First-principles data

Q: What does hybrid DFT (HSE06) give for the (110) facet of monoclinic ordered CuAlTe1.5Se0.5 (No. 5) (terminated by Se over Al, from the bulk band edges)?
A: The electron affinity (EA) is 3.52 eV.

Q: What does DFT (r2SCAN) give for the (110) facet of wolframite-type magnesium molybdate (No. 13) (terminated by 2 O over MgMo, from the bulk band edges)?
A: The electron affinity (EA) is 5.37 eV.

Task: estimate the DFT (r2SCAN) result for the (11-1) facet of monoclinic BiInO3 (bismuth indate) (No. 15) (terminated by O over BiO2, from the bulk band edges).
Answer: electron affinity (EA) 3.56 eV

Q: What does r2SCAN+rVV10 give for the (10-12) facet of trigonal Cd2SrSb2 (No. 164) (terminated by Sb over Cd, from the bulk band edges)?
A: The electron affinity (EA) is 3.97 eV.